We ran DFT-LDA on CoNi7 (P-6m2) and found that its average DOS within approximately ±0.4 eV of the Fermi level is 1.580 states/eV per atom, its spin polarization near the Fermi level is -64.68 % and its largest local magnetic moment (spin contribution) is 1.670 μB. We ran r²SCAN on W2Pt6CuAg3 (I4mm) and found that its average DOS within approximately ±0.4 eV of the Fermi level is 0.584 states/eV per atom and its WPt3Cu2–WPt3Ag2 mixing energy (P4/mmm endmembers as reference) is 17.55 meV per atom. We ran r²SCAN on Ir on the Zr site (6-fold site) in hexagonal zirconium monoxide (1 in 27) and found that its average DOS within approximately ±0.4 eV of the Fermi level is 0.136 states/eV per atom. We ran GGA-PBEsol on a neutral Ba vacancy (18-fold site) in Ba3Hg10In (C2/m) (28-atom cell) and found that its average DOS within approximately ±0.4 eV of the Fermi level is 0.484 states/eV per atom.